Calculated properties

the aqueous cleavage of the Si-O bond of Si(OH)3-OH by F⁻, 3 further explicit waters, etchant at 1 mol/L, associative path by ωB97M-V/SMD//B3LYP-D4 (remark: this method missed its lab check) → gas-phase electronic term ΔE‡_gas of the Gibbs energy of activation at 25 °C -48.6 kJ mol⁻¹, ΔΔG‡_solv (continuum model, 25 °C) 49.9 kJ mol⁻¹, ΔZPVE term in ΔG‡ (25 °C) 11.5 kJ mol⁻¹, thermal contribution to the activation enthalpy (excluding zero-point energy) at 25 °C -8.3 kJ mol⁻¹, activation entropy term −TΔS‡ at 25 °C 71.1 kJ mol⁻¹
IrHF5/IrAl(110) with mixed Al/Ir termination by rev-vdW-DF2 (remark: some starts fell apart, so it may be short-lived) → net charge of the adsorbed species by Bader analysis -2.43 e, work function shift on adsorption at 1 adsorbate per 1.02 nm² 1.42 eV, largest harmonic frequency of the adsorbed species 1977 cm-1
Si22C22O33H66 model of organosilicate glass (SiCOH) with a methyl-to-silicon ratio of 1, one Ar atom, most favorable site in one cell, center to nearest glass atom 2.22 Å before insertion, shortest contact after insertion 2.74 Å for Ar–H by PBE0-D3(BJ) on r²SCAN+rVV10 geometries (remark: not checked against measurements; the glass is a bond-switching model) → insertion energy (from the gas phase, negative when bound) -0.11 eV
wz-Al0.75Sc0.25N with a cation-site Y concentration of 8.33%, (0001) film, -2% biaxial strain, Al32Sc12Y4N48 SQS cell, homogeneous polarization switching via the h-BN-like structure by HSE06 on r²SCAN+rVV10 geometries → calculated band gap (at the transition state) 2.7 eV
aluminum on nitrogen's site in a stack of monoclinic HfO2(010) sandwiched between TiN(001) electrodes with 7.5 more oxygen atoms per nm², electrode plane in contact with the oxide, interface 1, first shell of 5 Ti, defect coverage 9.4×10¹³ cm⁻² by LAK (remark: one site in one model; the defect moves or rebonds away from this site; includes another atom's leaving its site; includes a wider rearrangement of the stack; only its sign was checked against measurements) → shift of the metal/oxide barrier for electrons (positive toward higher effective work function) -0.27 eV
aqueous silicon–hydrogen bond oxidation in the SiH(SiH3)2–H cluster model of Si with Cl2 as the oxidizer, microsolvated by 3 additional waters, 1 mol/L etchant, concerted oxidation by ωB97M-V/C-PCM//B3LYP-D4 (remark: this method missed its lab check) → maximum Gibbs energy rise from the reactants or any minimum to a later transition state at 25 °C 58.9 kJ mol⁻¹, log₁₀(k_TST/s⁻¹) per bond (25 °C, [etchant] = 1 M) 2.5
the reaction Al(C2H5)Br* → AlBr* + C2H5* on Al-terminated Al3Ti(110) by r²SCAN+rVV10//rev-vdW-DF2 (remark: the same calculation in rev-vdW-DF2 missed its lab check; the top lies below the separated reactants or products) → ETS − EIS, with the adsorbed reactant as initial state 0.42 eV
reaction Cu(acac)2(g) + 4 Al(C2H5)3(g) → CuAl2(s) + 2 Al(C2H5)2(acac)(g) + 8 C2H4(g) + 4 H2(g), acac: acetylacetonate by ωB97M(2) with measured sublimation enthalpies and rev-vdW-DF2's formation energy of the solid (remark: the same calculation in ωB97M-V missed its lab check) → 298 K reaction enthalpy 0.90 eV
MgO (space group Fm-3m), C on Mg's site, charge +2, C relaxed off the site by HSE06 → smallest eigenvalue of the on-site force-constant matrix of C 23.6 eV/Å², intermediate principal value of the onsite force-constant tensor Φii of the carbon atom 72.7 eV/Å², on-site force constant of C along the stiffest direction 72.7 eV/Å²
oxidation of the Ga–P bond in the GaP cluster model GaCl2(H2O)-PH2 by H2O2 in aqueous solution, microsolvated by 3 additional H2O, c(etchant) = 1 mol/L, oxidation in multiple steps by r²SCAN-D4/SMD//B3LYP-D4 (remark: this method missed its lab check; includes the metal's uptake of water; the metal may hold too few waters) → ΔG(TS4) vs. separated reactants (Ga–P cleavage, 25 °C) -304.8 kJ mol⁻¹, relative Gibbs energy of the post-reaction complex (25 °C, separated reactants as zero) -342.3 kJ mol⁻¹
CH2CCCCH2/CoSi2(110) with mixed Co/Si termination by optB88-vdW//rev-vdW-DF2 (remark: the same calculation in rev-vdW-DF2 missed its lab check) → adsorption energy ΔE_ads (exothermic negative) -3.14 eV, formation energy with CH4(g) and H2(g) as reference states 5.88 eV
Si–O bond cleavage in SiF3-OSiH3 (a cluster model of SiO2) by H3PO4 together with H3O⁺ in aqueous solution, explicit solvation by 3 extra waters, 1 molar etchant in preassociated form, associative channel by ωB97M-V/SMD//B3LYP-D4 (remark: this method missed its lab check) → ΔEel(separated reactants → reactant complex) -34.8 kJ mol⁻¹, electronic energy of transition state 1 (silicon–oxygen bond formation) referenced to the infinitely separated reactants -24.6 kJ mol⁻¹, electronic energy of intermediate 1 (adduct) referenced to the infinitely separated reactants -46.9 kJ mol⁻¹, ΔE_elec of the H-transfer transition state TS2 vs. separated reactants -12.1 kJ mol⁻¹, electronic energy of the adduct intermediate IM2 with respect to the separated reactants -15.8 kJ mol⁻¹, electronic energy of the product complex relative to the isolated reactants -36.5 kJ mol⁻¹